| Compound | Space group | Case | Method | Remark | ΔHf [eV atom⁻¹] | experimental value |
|---|---|---|---|---|---|---|
| tetragonal TiTaC2 | P4/mmm | - | GGA-PBE | - | -0.84 | - |
| monoclinic ordered W0.25Mo0.75Se0.5Te1.5 | Pm | sheet, 1 ML | PET-MAD-S 1.6 (machine-learned potential) | doubtful: it includes the strain energy of another functional's geometry | -0.31 | - |
| monoclinic ordered ZrSe1.5S0.5 | P2_1 | - | r2SCAN+D3(BJ) | - | -1.57 | - |
| Si2AsP | - | sheet | PET-OMAD-S (machine-learned potential) | - | -0.09 | - |
| NbSnPtSe6 | - | sheet | DFT-LDA | doubtful: it includes the strain energy of another functional's geometry | -0.40 | - |
| trigonal ordered Ga0.75Al0.25N | P3m1 | - | revPBE+D3(BJ) | doubtful: it includes the strain energy of another functional's geometry | -0.68 | - |
| rhombohedral PbSi3GeC5 | R3m | - | r2SCAN+rVV10 | doubtful: it includes the strain energy of another functional's geometry | 0.28 | - |
| monoclinic NiAsSe3 | C2/m | - | r2SCAN+rVV10 | doubtful: it includes the strain energy of another functional's geometry | -0.12 | - |
| orthorhombic MgCdZnO3 | Cmc2_1 | - | r²SCAN | doubtful: it includes the strain energy of another functional's geometry | -1.86 | - |
| trigonal PdNi2 | P-3m1 | - | PET-OMat-S (machine-learned potential) | - | 0.06 | - |
| SnSiO4 | C2221 | - | GGA-PBE | - | -2.03 | - |
| orthorhombic Mg6SiSn2 | Immm | - | MACE-MPA-0+D3(BJ) (machine-learned potential) | - | -0.16 | - |
| ordered Sn0.25Ge0.75S0.5Se1.5 | - | sheet | PET-MAD-S 1.6 (machine-learned potential) | - | -0.21 | - |
| Si5CGe4 | R3m | - | GGA-PBEsol | - | 0.23 | - |
| Ga2Te2ClI | P2/m | - | PBE+D3(BJ) | - | -0.65 | - |
| Bi4Sb2Te2S7 | - | sheet | GGA-PBEsol | - | -0.25 | - |
| TaAs | I41md | - | TPSS | doubtful: it includes the strain energy of another functional's geometry | -0.55 | - |
| rhombohedral ordered Ga0.25Al0.75Sb | R3m | - | PET-OMat-S (machine-learned potential) | - | -0.15 | - |
| Sn2S3Te | P21/m | - | PBE+D3(BJ) | - | -0.39 | - |
| monoclinic In4AlGaAs6 | Cm | - | r2SCAN+D3(BJ)-ATM | - | -0.42 | - |
| As4S3Se3 | Cm | - | PET-OMat-S+D3(BJ) (machine-learned potential) | - | -0.16 | - |
| W4SnMo3S16 | P-6m2 | - | PET-MAD-S 1.6 (machine-learned potential) | doubtful: it includes the strain energy of another functional's geometry | -0.78 | - |
| tetragonal gallium telluride | I4/mcm | - | GGA-PBEsol | - | -0.20 | GaTe (C2/m): formation enthalpy = -78 kJ/mol (298 K, calorimetry) |
| rhombohedral ordered LiTa0.5Nb0.5O3 | R-3 | - | r²SCAN | - | -2.85 | - |